Task: estimate the transition-state theory on r2SCAN+rVV10 result for the reaction O-H* + O-HfCl3* → (O)2HfCl2* + HCl (later ligand exchange; following O-H* + HfCl4 → O-HfCl3* + HCl; the grafted Hf is bonded to one O and one OH of the surface) on amorphous SiO2 with 4.1 OH per nm² (1.45 nm² cell) (remark: this method missed its lab check on barriers; a higher saddle may lie on the way; one patch of a glass that a learned potential made; the products lie above the transition state).
Answer: log10 of the rate constant of crossing the barrier in s⁻¹ (100 °C) 6.9, log10 of the rate constant of crossing the barrier in s⁻¹ (200 °C) 8.4, log10 of the rate constant of crossing the barrier in s⁻¹ (300 °C) 9.3 and log10 of the rate constant of crossing the barrier in s⁻¹ (400 °C) 10.0

Task: estimate the HSE06 on r2SCAN geometries result for indium monophosphide (F-43m, No. 216) (pure shear stress on the (001) plane in the [100] direction) (remark: the same calculation in r2SCAN missed its lab check; a rough estimate, from a coarse k-mesh).
Answer: ideal shear strength (estimated at r2SCAN's peak strain) 12.1 GPa

Task: estimate the r2SCAN+rVV10 result for an Nb atom adsorbed on free-standing graphene containing a divacancy with 4 O-for-C substitutions around its edge (at the top of the penetration barrier).
Answer: deformation energy of the sheet 4.59 eV

Q: What does harmonic transition-state theory on RPBE//rev-vdW-DF2 give for the reaction CH3N* → CH3* + N* on Si-terminated PtSi(011) (axes b < a < c) (remark: the surface itself rearranges)?
A: The log10 of the forward rate constant in s⁻¹ (200 °C) is -11.6, the log10 of the forward rate constant in s⁻¹ (300 °C) is -7.3, the log10 of the forward rate constant in s⁻¹ (400 °C) is -4.3 and the log10 of the backward rate constant in s⁻¹ (300 °C, per site at unit coverages) is -8.6.